The O atom (of those within 4 Å) whose 1s level changes most at an O vacancy (charge +2) in a-InGaZnO₄ cooled at a rate of 3 × 10¹² K/s was studied in r2SCAN with a full core hole (remark: such values missed their lab check; a learned potential made the glass; some sites aren't minima in HSE06; some sites include a lasting rearrangement of the glass), where its defect-induced shift of the O K-edge XANES centroid for the same atom (mean of 38 sites) equals -0.09 eV, its change in centroid energy of an atom's O K-edge absorption on introducing the defect, lowest of 38 sites equals -0.52 eV, its O K-edge absorption centroid shift relative to the same atom without the defect, maximum over 38 sites equals 0.24 eV, its O K-edge XAS centroid shift std. dev. (1σ, 38 sites) equals 0.19 eV, its shift in the centre of gravity of the O K-edge absorption with respect to the same atom in the absence of the defect, mean across the 4 sites with 2 In and 2 Ga bonded neighbours equals 0.03 eV and its O K-edge XAS centroid shift versus the same atom in the defect-free cell, averaged over 5 sites with 2 In, 1 Ga and 1 Zn neighbours equals -0.15 eV.
The O atom (of those within 4 Å) whose 1s level changes most at an O vacancy (charge +2) in a-In₂O₃ was studied in LAK with a full core hole on r2SCAN geometries (remark: such values missed their lab check; a learned potential made the glass; some sites aren't minima in HSE06; some sites include a lasting rearrangement of the glass), where its defect-induced shift of the O K-edge XANES centroid for the same atom (mean of 29 sites) equals -0.08 eV, its change in centroid energy of an atom's O K-edge absorption on introducing the defect, lowest of 29 sites equals -0.54 eV, its O K-edge absorption centroid shift relative to the same atom without the defect, maximum over 29 sites equals 0.30 eV, its O K-edge XAS centroid shift std. dev. (1σ, 29 sites) equals 0.23 eV, its shift of the O K-edge absorption centroid relative to the same atom without the defect, mean over the 17 sites bonded to 3 In equals -0.05 eV and its shift of the O K-edge absorption centroid relative to the same atom without the defect, mean over the 11 sites bonded to 4 In equals -0.10 eV.
The O atom (of those within 4 Å) whose 1s level changes most at an O vacancy (charge 0) in In-Zn-O in the amorphous phase (In:Zn at. ratio 1:3) was studied in LAK with a full core hole on r2SCAN geometries (remark: such values missed their lab check; a learned potential made the glass; most sites may ionize in a larger cell; some sites aren't minima in HSE06; some sites include a lasting rearrangement of the glass), where its defect-induced shift of the O K-edge XANES centroid for the same atom (mean of 27 sites) equals -0.03 eV, its change in centroid energy of an atom's O K-edge absorption on introducing the defect, lowest of 27 sites equals -0.53 eV, its O K-edge absorption centroid shift relative to the same atom without the defect, maximum over 27 sites equals 0.15 eV, its O K-edge XAS centroid shift std. dev. (1σ, 27 sites) equals 0.16 eV, its shift in the centre of gravity of the O K-edge absorption with respect to the same atom in the absence of the defect, mean across the 3 sites with 2 In and 2 Zn bonded neighbours equals -0.15 eV and its shift in the centre of gravity of the O K-edge absorption with respect to the same atom in the absence of the defect, mean across the 4 sites with 3 In and 1 Zn bonded neighbours equals -0.02 eV.
Within r2SCAN with half a core hole, the O atom (of those within 4 Å) whose 1s level changes most at an O vacancy (charge +2) in In-Ga-O in the amorphous phase (In:Ga at. ratio 1:2) (remark: such values missed their lab check; a learned potential made the glass; some sites include a lasting rearrangement of the glass) is found to have a defect-induced shift of the O K-edge XANES centroid for the same atom (mean of 37 sites) of -0.15 eV, a change in centroid energy of an atom's O K-edge absorption on introducing the defect, lowest of 37 sites of -1.04 eV, an O K-edge absorption centroid shift relative to the same atom without the defect, maximum over 37 sites of 0.60 eV, an O K-edge XAS centroid shift std. dev. (1σ, 37 sites) of 0.34 eV, a shift of the O K-edge absorption centroid relative to the same atom without the defect, mean over the 8 sites bonded to 3 Ga of 0.04 eV and a shift in the centre of gravity of the O K-edge absorption with respect to the same atom in the absence of the defect, mean across the 5 sites with 2 In and 1 Ga bonded neighbours of 0.00 eV.